DFT results

- CsScO<sub>2</sub> [Pna2<sub>1</sub>, orthorhombic]: r2SCAN formation enthalpy -2.9 eV/atom
- NbPtAl [Cmcm, orthorhombic]: r2SCAN formation enthalpy -0.8 eV/atom
- Ir<sub>2</sub>TiAl [P4/mmm, tetragonal]: r2SCAN formation enthalpy -1.0 eV/atom
- SiC [P4<sub>2</sub>/mnm, tetragonal]: r2SCAN formation enthalpy -0.2 eV/atom [experimental value: SiC (β, cubic, F-43m): formation enthalpy -65.3 kJ/mol (298 K)]
- BiCu<sub>24</sub>As<sub>7</sub>S<sub>32</sub> [Cm, monoclinic]: r²SCANh formation enthalpy -0.3 eV/atom
- TiNi5Te2 [I4/mmm], no spin: r2SCAN formation enthalpy -0.2 eV/atom
- Pd2Pt3 [R-3m]: r2SCAN formation enthalpy 0.0 eV/atom
- Na<sub>19</sub>Ag<sub>4</sub>CuGe<sub>8</sub>Se<sub>28</sub> [P1, triclinic]: HSEsol formation enthalpy -0.8 eV/atom
- Cs<sub>2</sub>DyLuSe<sub>2</sub>S<sub>2</sub> [Pm, monoclinic]: r²SCAN+rVV10 formation enthalpy -2.1 eV/atom
- PdBi<sub>2</sub> [Pa-3, cubic]: r2SCAN formation enthalpy -0.2 eV/atom
- CoGeO<sub>4</sub> [Cmmm, orthorhombic]: r2SCAN formation enthalpy -1.4 eV/atom
- Pb<sub>5</sub>ThHf<sub>4</sub>O<sub>15</sub> [R3c, rhombohedral]: r2SCAN formation enthalpy -2.8 eV/atom
- Na<sub>2</sub>BiCu<sub>4</sub>O<sub>8</sub> [P2<sub>1</sub>/c, monoclinic]: r2SCAN formation enthalpy -1.0 eV/atom
- W4Si8N16F [P63mc]: r2SCAN formation enthalpy -1.2 eV/atom
- Pb<sub>26</sub>BeS<sub>27</sub> [R3m, rhombohedral]: r2SCAN formation enthalpy -0.7 eV/atom
- Mg<sub>2</sub>ThS<sub>4</sub> [Pnma, orthorhombic]: r2SCAN formation enthalpy -1.9 eV/atom
- Zr<sub>8</sub>Si<sub>8</sub>Sb<sub>3</sub>AsTe<sub>4</sub> [Cmm2, orthorhombic]: r2SCAN formation enthalpy -0.8 eV/atom
- MgZn2Be3Te6 [C2]: r²SCAN+rVV10 formation enthalpy -0.6 eV/atom
- Zn<sub>8</sub>B<sub>12</sub>O<sub>25</sub> [P-43m, cubic]: r²SCAN+rVV10 formation enthalpy -2.3 eV/atom
- PbBiSc5Ti11O32 [Cm]: r2SCAN formation enthalpy -3.2 eV/atom
- ScMoO3 [P-1]: HSE06 formation enthalpy -2.6 eV/atom
- V<sub>5</sub>W<sub>4</sub>S [Cmcm, orthorhombic]: PBEsol formation enthalpy -0.3 eV/atom
- vaterite-type LuBO<sub>3</sub> [C2/c, monoclinic]: r²SCAN0 formation enthalpy -3.4 eV/atom
- CrTe<sub>2</sub> [P-3m1, trigonal]: r²SCAN+rVV10 formation enthalpy -0.3 eV/atom